With r2SCAN, we obtain for the (11-20) surface of MgB [R-3m] (9.4 Å film) an average nearest-neighbor distance ⟨d$_{NN}$⟩ of 2.055 Å, a slab thickness between the outermost nuclei of 8.126 Å and a shortest interatomic distance of 1.602 Å.

Calculations on the point defect $\mathrm{Sb_{Ta}}$ in D022 TaAl$_{3}$ (1/9 substitution) with HSE06 yield a substitution energy E$_{sub}$ of 4.93 eV.

With MACE-MPA-0 (machine-learned potential), we obtain for the neutral point defect $\mathrm{v_{Pd}}$ in tetragonal Tl$_{2}$PdBr$_{4}$ [P4/mmm, #123] (28 atoms per supercell, pure elements as reference) an energy of formation of 1.48 eV.

Calculations on Ti2Cu3Al [P63/mmc] with PBEsol yield a DOS within ~0.4 eV of E$_{F}$ of 0.914 states/eV per atom, a spin polarization near the Fermi level of 20.49 %, a Hill-averaged shear modulus G$_{H}$ of 71.54 GPa, an isotropic Young's modulus in the Voigt–Reuss–Hill (VRH) scheme of 184.0 GPa, a c$_{11}$ of 249.7 GPa and a c$_{12}$ of 94.53 GPa.

With LDA, we obtain for Ba substituting for K in K3B6O10Cl [R3m] (1 in 9) a net magnetic moment of the simulation cell (spin only) of 0.999 Bohr magnetons and a highest spin magnetic moment among all atomic sites of 0.174 Bohr magnetons.

Calculations on the neutral point defect $\mathrm{v_{In}}$ (site 2 of 2) in rhombohedral CaIn$_{2}$PbBr$_{6}$ [R3, #146] (30 atoms per supercell, pure elements as reference) with HSE06 (remark: doubtful: it includes the strain energy of another functional's geometry) yield an energy of formation of 1.29 eV.

Calculations on hexagonal MgIn$_{2}$As$_{2}$ [P6$_{3}$/mmc, #194] with r2SCAN yield a volume of 24.9 Å³ per atom.

Calculations on the neutral point defect $\mathrm{v_{Co}}$ in orthorhombic Ca$_{2}$CoCuN$_{2}$ [Pmmm, #47] (periodic cell with 24 atoms) with r2SCAN yield an average displacement of first-nearest-neighbor atoms away from the defect site of 0.020 Å and a maximum displacement of a host atom from its unrelaxed position of 0.110 Å.

Calculations on a neutral P vacancy (next to 4 Al) in GaAl4P2As3 [Imm2] (30-atom cell, from the pure elements) with BEEF-vdW yield an energy of formation of 4.32 eV.

With vdW-DF2, we obtain for Si4Se3S [C2] an E$_{f}$ of -0.27 eV/atom.

With r2SCAN, we obtain for trigonal Zr$_{2}$S [P-3m1, #164] a c$_{33}$ of 202.7 GPa, a c$_{44}$ of 75.61 GPa, a Poisson's ratio ν$_{H}$ in the Hill approximation of 0.315, a longitudinal sound velocity v$_{l}$ (polycrystalline) of 5.831 km/s, a polycrystalline transverse sound velocity of 3.031 km/s and a Debye temperature from elastic constants of 370.0 K.

With HSE06, we obtain for the (10-10) facet of hexagonal MoNiAs [P-62m, #189] (5.2 Å thin film) a calculated bandgap energy of 0.00 eV.

With mBEEF, we obtain for the (11-20) facet of rhombohedral SrIrCuZn [R3m, #160] (4.3 Å thin film) a DOS within ~0.2 eV of E$_{F}$ of 0.506 states/eV per atom.

With PBEsol+DMFT, we obtain for tetragonal BaWFeP$_{2}$ [I-4m2, #119] a largest lasting magnetic moment of any d shell in the paramagnetic regime of 1.356 Bohr magnetons, a largest instantaneous d-shell magnetic moment of 2.084 Bohr magnetons and an effective mass enhancement of 2.119.

Calculations on a 2D form of orthorhombic BiSF [Pnma, #62] (3-layer-thick film) with MACE-MPA-0+D3(BJ) (machine-learned potential) yield a cleavage energy E$_{cl}$ of 0.91 J m⁻².

Calculations on the point defect $\mathrm{Sb_{Sn}}$ in tetragonal ordered Fe$_{3}$Sn$_{0.5}$Si$_{0.5}$ [P4/mmm, #123] (1/4 substitution) with r2SCAN yield a DOS within ~0.4 eV of E$_{F}$ of 0.697 states/eV per atom, a spin polarization near the Fermi level of -42.87 %, a net magnetic moment of the simulation cell (spin only) of 54.01 Bohr magnetons and a highest spin magnetic moment among all atomic sites of 2.726 Bohr magnetons.